First-principles data

Within HSE06+D3, triclinic CuAs<sub>2</sub>O<sub>6</sub> (P-1) (-1.6% uniaxial strain parallel to [010]) is found to have a net magnetization of 0.11 Bohr magnetons per atom.